Calculations on an isolated neutral H–K atom pair (lowest-energy state found, with respect to the isolated atoms) with scalar-relativistic ωB97M-V (remark: not checked against measurements) yield an interaction energy (0.25 Å apart) of 335.2 eV, an interaction energy (0.3 Å apart) of 238.8 eV, an interaction energy (0.35 Å apart) of 174.0 eV, an interaction energy (0.4 Å apart) of 128.4 eV, an interaction energy (0.45 Å apart) of 95.67 eV and an interaction energy (0.5 Å apart) of 72.08 eV.

Calculations on an isolated neutral O–Hg atom pair (lowest-energy state found, with respect to the isolated atoms) with scalar-relativistic MP2 (remark: not checked against measurements) yield an interaction energy (1.1 Å apart) of 40.75 eV, an interaction energy (1.2 Å apart) of 23.78 eV, an interaction energy (1.3 Å apart) of 13.31 eV, an interaction energy (1.4 Å apart) of 6.965 eV, an interaction energy (1.5 Å apart) of 3.240 eV and an interaction energy (1.6 Å apart) of 1.158 eV.

Calculations on an isolated neutral Al–Mo atom pair (lowest-energy state found, with respect to the isolated atoms) with scalar-relativistic PBE0 (remark: not checked against measurements) yield an interaction energy (1.8 Å apart) of 2.692 eV, an interaction energy (2 Å apart) of 0.558 eV, an interaction energy (2.2 Å apart) of -0.580 eV and an interaction energy (2.4 Å apart) of -0.966 eV.

Calculations on an isolated pair of neutral H and O atoms (lowest electronic state found, relative to the separate atoms) with scalar-relativistic PBE0 (remark: not checked against measurements) yield an interaction energy (0.25 Å apart) of 147.2 eV, an interaction energy (0.3 Å apart) of 96.29 eV, an interaction energy (0.35 Å apart) of 63.40 eV, an interaction energy (0.4 Å apart) of 41.55 eV, an interaction energy (0.45 Å apart) of 26.75 eV and an interaction energy (0.5 Å apart) of 16.60 eV.

With scalar-relativistic PBE0, we obtain for an isolated neutral Ga–Ge atom pair (lowest-energy state found, with respect to the isolated atoms) (remark: not checked against measurements) an interaction energy (0.25 Å apart) of 10104.4 eV, an interaction energy (0.3 Å apart) of 6667.8 eV, an interaction energy (0.35 Å apart) of 4401.8 eV, an interaction energy (0.4 Å apart) of 3004.7 eV, an interaction energy (0.45 Å apart) of 2138.5 eV and an interaction energy (0.5 Å apart) of 1564.7 eV.

With scalar-relativistic Hartree-Fock, we obtain for an isolated neutral Sr–Ir atom pair (lowest-energy state found, with respect to the isolated atoms) (remark: not checked against measurements; lacks spin-orbit coupling, which matters here) an interaction energy (1.1 Å apart) of 146.5 eV, an interaction energy (1.2 Å apart) of 92.06 eV, an interaction energy (1.3 Å apart) of 58.10 eV, an interaction energy (1.4 Å apart) of 36.61 eV, an interaction energy (1.5 Å apart) of 22.99 eV and an interaction energy (1.6 Å apart) of 14.45 eV.

With scalar-relativistic MP2, we obtain for an isolated neutral Zn–Ba atom pair (lowest-energy state found, with respect to the isolated atoms) (remark: not checked against measurements) an interaction energy (1.6 Å apart) of 17.72 eV, an interaction energy (1.8 Å apart) of 9.446 eV, an interaction energy (2 Å apart) of 5.453 eV, an interaction energy (2.2 Å apart) of 3.390 eV, an interaction energy (2.4 Å apart) of 2.111 eV and an interaction energy (2.6 Å apart) of 1.340 eV.

With scalar-relativistic CCSD(T), we obtain for an isolated neutral Si–Co atom pair (lowest-energy state found, with respect to the isolated atoms) (remark: not checked against measurements) an interaction energy (0.2 Å apart) of 7238.3 eV, an interaction energy (0.25 Å apart) of 4614.1 eV, an interaction energy (0.3 Å apart) of 3012.8 eV, an interaction energy (0.35 Å apart) of 2035.9 eV, an interaction energy (0.4 Å apart) of 1424.9 eV and an interaction energy (0.45 Å apart) of 1023.6 eV.

Calculations on an isolated neutral S–Sb atom pair (lowest-energy state found, with respect to the isolated atoms) with scalar-relativistic PBE0 (remark: not checked against measurements) yield an interaction energy (2 Å apart) of -2.844 eV and an interaction energy (2.2 Å apart) of -3.519 eV.

Calculations on an isolated neutral As–Ru atom pair (lowest-energy state found, with respect to the isolated atoms) with scalar-relativistic MP2 (remark: not checked against measurements; far from CCSD(T), as second order isn't enough) yield an interaction energy (1.5 Å apart) of 10.74 eV and an interaction energy (2 Å apart) of -3.916 eV.

Calculations on the isolated neutral Fe–Fe diatomic system (lowest-energy state found, with respect to the isolated atoms) with scalar-relativistic r2SCAN (remark: not checked against measurements) yield an interaction energy (2 Å apart) of -1.598 eV.

Calculations on an isolated neutral Ca–Ag atom pair (lowest-energy state found, with respect to the isolated atoms) with scalar-relativistic LDA (remark: not checked against measurements) yield an interaction energy (2 Å apart) of 0.185 eV, an interaction energy (2.2 Å apart) of -1.051 eV and an interaction energy (2.4 Å apart) of -1.606 eV.